Simulation summary

surface reaction CHNH2_ads → NH2_ads + CH_ads on Mo3Si(110), Si termination by rev-vdW-DF2 (remark: not checked against measurements) → ΔE of reaction with adsorbates at infinite separation -0.39 eV
MoCl4_ads + BH2_ads → MoCl3_ads + BH2Cl_ads over Mo(111) by rev-vdW-DF2 (remark: this method puts whole depositions too far uphill) → ΔE of reaction with adsorbates at infinite separation -0.98 eV
carbon-doped oxide (SiCOH) with one CH3 per Si (amorphous Si22C22O33H66 model), reaction Si-CH3 + HF → Si-F + CH4 of one molecule with one Si-CH3 bond, mean value for 3 representative bonds by PBE0-D3(BJ) on r2SCAN+rVV10 geometries (remark: the same calculation in r2SCAN+rVV10 missed its lab check on reaction energies; the glass is a bond-switching model) → E(reacted glass) + E(gas-phase by-product) − E(pristine glass) − E(gas-phase reactant) -1.44 eV
organosilicate glass (SiCOH) with two methyl groups to three Si (modelled as Si27C18O45H54), reaction Si-O + H2 → Si-H + H-O of one molecule with one Si-O bond, at one 1.63 Å bond picked for a low product, with the attacked Si bonded to 3 O and 1 C, and the leaving O to 2 Si at an angle of 140° to the bond by r2SCAN+rVV10 (remark: this method missed its lab check on reaction energies; the glass is a bond-switching model) → ΔrE relative to the infinitely separated molecule and glass, negative if exoergic 0.84 eV
dissociation of adsorbed Ta(NH)Cl5 to adsorbed TaCl5 and NH on N-terminated ε-TaN(10-11) by RPBE//rev-vdW-DF2 (remark: this method puts whole depositions too far uphill) → ΔE of reaction with adsorbates at infinite separation -1.18 eV
H-terminated Si(001)-(2×1) except at the reaction site, reaction Si2H5* + H* → SiH2* + SiH4(g) (elimination from an adsorbed fragment; the group's SiH3 leaves with the other site's H, and its Si atom bonds to that site) at the two atoms of one dimer (Si-Si2H5 and Si-H), surface supercell of 2.36 nm² by rev-vdW-DF2//r2SCAN+rVV10 (remark: not checked against measurements) → reaction energy ΔEr to the isolated products 1.31 eV, ΔE_rxn (adsorbed products, before desorption) 1.07 eV, energy needed to release the adsorbed product into the gas phase 0.24 eV
reaction SiClI2(a) → SiClI(a) + I(a) on δ-Ni2Si(100), Ni termination, b < a < c axis convention by optB88-vdW//rev-vdW-DF2 (remark: not checked against measurements; a bond is so stretched that an adsorbate may be little more than its pieces; an adsorbate has partly split) → ΔE of reaction with adsorbates at infinite separation -0.52 eV
the reaction CCH2CH2CHCCH2CHC* + O* → CCH2CH2CCCH2CHC* + OH* on Ir(211) by rev-vdW-DF2 (remark: not checked against measurements) → ΔE of reaction with adsorbates at infinite separation -0.34 eV
amorphous Ta2O5 with 4.7 OH per 100 Å² of surface, reaction MoCl5 → MoCl4* + Cl* at a full inhibitor layer of butanethiol (bound by BuSH + OH* → C4H9S* + H2O; 3.1 per nm²), supercell area of 1.27 nm² by HSE06-D3(BJ)//r2SCAN+rVV10 (remark: not checked against measurements; one patch of a glass that a learned potential made; other bonds change too; the slab has a lower form) → energy of the adsorbed products relative to the separated reactants -1.50 eV
clean (100) surface of TiN, reaction HfCl4 → HfCl3* + Cl* at a full inhibitor layer of acetylacetone (enol) (bound by Hacac → C5H7O2* + ½ H2; 3.4 per nm²), supercell area of 1.78 nm² by rev-vdW-DF2//r2SCAN+rVV10 (remark: not checked against measurements) → energy of the adsorbed products relative to the separated reactants 0.38 eV
clean W(110), reaction Ru(tmm)(CO)3 → C7H5O3Ru* + H* (by C-H scission; Ru(tmm)(CO)3 = tricarbonyl(trimethylenemethane)ruthenium) at a full inhibitor layer of acetylacetone (enol) (bound by Hacac → C5H7O2* + ½ H2; 2.7 per nm²), supercell area of 1.48 nm² by rev-vdW-DF2//r2SCAN+rVV10 (remark: not checked against measurements) → energy of the adsorbed products relative to the separated reactants 1.55 eV
decomposition of surface-bound CH3C(O)CHCHCHCH to surface-bound CH3C(O)CHCHCHC and hydrogen adatom on Rh(211) by optB88-vdW//rev-vdW-DF2 (remark: not checked against measurements) → ΔE of reaction with adsorbates at infinite separation -0.56 eV
the reaction SiH3N(C(CH3)(NCH3))(CH3)* → SiH2N(C(CH3)(NCH3))(CH3)* + H* on Co/Si-terminated CoSi(100) by r2SCAN+rVV10//rev-vdW-DF2 (remark: not checked against measurements; the slab's lower magnetic state isn't used) → ΔE of reaction with adsorbates at infinite separation -0.13 eV
amorphous Si2N2O surface model with NH2, OH and NH groups at respective areal densities of 1.7, 3.4 and 3.4 nm⁻², reaction O-H* + GeH4 → O-GeH3* + H2, supercell area of 1.18 nm² by rev-vdW-DF2//r2SCAN+rVV10 (remark: not checked against measurements; its edge-sharing tetrahedra may be unusually reactive; one patch of a glass that a learned potential made; the slab has a lower form) → energy of the adsorbed products relative to the separated reactants -0.20 eV, reaction energy to the fully separated products, referenced to the separated reactants -0.13 eV, energy cost of desorbing the volatile by-product 0.07 eV
reaction (MeCp)* → cyclo[C(CH2)CHCHCHCH]* + H* on Pt(111) by RPBE//rev-vdW-DF2 (remark: not checked against measurements) → ΔE of reaction with adsorbates at infinite separation -0.11 eV
Hf(NH3)I3* → Hf(NH2)(HI)I2* on Hf/N-terminated HfN(100) by r2SCAN+rVV10//rev-vdW-DF2 (remark: this method puts whole depositions too far uphill; the program warned about an electronic state) → ΔE of reaction with adsorbates at infinite separation 0.93 eV
NiAl(110) with 4.3 chlorine atoms per square nanometre on the terrace, etch step *AlCl + *Cl → AlCl2(g) (the Al is an adatom, and takes Cl from the terrace), cell area 0.92 nm² by r2SCAN+rVV10 (remark: not checked against measurements) → surface reaction energy before product desorption -0.37 eV
clean Ru(0001), reaction [CH3S]* + Ru(EtCp)2 → EtCp* + [CH3S]Ru(EtCp) (Ru(EtCp)2 = bis(ethylcyclopentadienyl)ruthenium) at a full inhibitor layer of methanethiol (bound by MeSH → CH3S* + ½ H2; 6.3 per nm²), less one molecule per cell,, supercell area of 1.57 nm² by rev-vdW-DF2//r2SCAN+rVV10 (remark: not checked against measurements) → reaction energy to the fully separated products, referenced to the separated reactants 3.73 eV
As2Se3 glass, reaction As-As + H2O → As-OH + H-As of one molecule with one As-As bond, at one 2.52 Å bond picked for a low transition state, with the attacked As bonded to 2 Se and 1 As, and the leaving As to 2 Se and 1 As at angles of 86° and 96° to the bond by PBE0-D3(BJ) on r2SCAN+rVV10 geometries (remark: the same calculation in r2SCAN+rVV10 missed its lab check on reaction energies; a learned potential made the glass; other bonds change too; includes a lasting rearrangement of the glass) → ΔrE relative to the infinitely separated molecule and glass, negative if exoergic 0.62 eV
dissociation of adsorbed Mo(NH)Br4 into adsorbed Mo(NH)Br3 and Br on Mo/N-terminated β-Mo2N(001) by RPBE//rev-vdW-DF2 (remark: this method puts whole depositions too far uphill; the program warned about an electronic state) → ΔE of reaction with adsorbates at infinite separation -0.65 eV
adsorbate-free MgO(100), ligand transfer O* + NbF5 → O-NbF4* + F*, which hands F to a top Mg atom (originally bonded to 5 O), cell area 1.41 nm² by RPBE//r2SCAN+rVV10 (remark: not checked against measurements; other bonds change too) → energy of reaction at the most stable site found, referenced to the separated reactants -2.35 eV
H-terminated Ge(001)-(2×1) except at the reaction site, reaction SiH2CH3* → SiH* + CH4(g) (elimination from an adsorbed fragment; the group's CH3 leaves with one of its own H atoms) at the two atoms of one dimer (Ge-SiH2CH3 and Ge-H), surface supercell of 2.56 nm² by HSE06-D3(BJ)//r2SCAN+rVV10 (remark: not checked against measurements) → reaction energy ΔEr to the isolated products 1.76 eV, ΔE_rxn (adsorbed products, before desorption) 1.55 eV, energy needed to release the adsorbed product into the gas phase 0.21 eV
a-WO3 surface (4.1 OH nm⁻²) representing the native oxide of tungsten, reaction [C4H12NSi]H* + MoO2Cl2 → [C4H12NSi]MoO2Cl* + HCl at a full inhibitor layer of bis(dimethylamino)dimethylsilane (bound by SiMe2(NMe2)2 + 2 H* → SiC4H13N* + C2H7N; 2.0 per nm²), supercell area of 1.46 nm² by optB88-vdW//r2SCAN+rVV10 (remark: not checked against measurements; a product has no bond to the surface, and might desorb; one patch of a glass that a learned potential made; other bonds change too; the reference layer relaxed to a lower form) → energy of the adsorbed products relative to the separated reactants -0.59 eV, reaction energy to the fully separated products, referenced to the separated reactants -0.17 eV
amorphous SiO2 with 4.1 OH per 100 Å² of surface, reaction [C6H4N3]* + MoCl5 → Cl* + [C6H4N3]MoCl4 at a full inhibitor layer of benzotriazole (bound by benzotriazole + OH* → C6H4N3* + H2O; 2.1 per nm²), supercell area of 1.45 nm² by r2SCAN+rVV10 (remark: not checked against measurements; one patch of a glass that a learned potential made; the slab has a lower form) → reaction energy to the fully separated products, referenced to the separated reactants 0.58 eV